First-principles data

In4Ga3N7 (I-4m2), C substituting for N (site 1 of 4), 7.14% C; AM05; calculated gap between filled and empty levels 0.000 eV
Ba2CdAsBi(100) (No. 36), thickness t = 7.1 Å; PET-MAD-S 1.6+D3(BJ) (machine-learned potential); surface energy 0.79 J/m2
NbTi4N4 (No. 87); PET-OMat-S (machine-learned potential); formation energy -1.57 eV/atom
ilmenite magnesium metatitanate(10-11), thickness t = 12.5 Å; rigid-ion Morse (force field); surface energy 1.76 J/m2
Mn3Pt2Ni5 (Pmmm), (110) surface, 6.3 Å film; DFT-HSE06; net magnetic moment 1.79 μB/atom
AlCu2Ba, film with its surfaces parallel to the (10-10) planes, thickness t ≈ 7 Å (ordered-cell indices); HSE12s; work function 3.05 eV
Hf3ZrN2 (P-3m1), neutral N interstitial, 36-atom cell; DFT-HSE06; density of states within about 0.4 eV of the Fermi level 0.397 states/eV per atom
CuRh4Sc3 (No. 166); DFT-PBEsol; lowest optical phonon at the zone centre (negative if imaginary) 99.27 cm⁻¹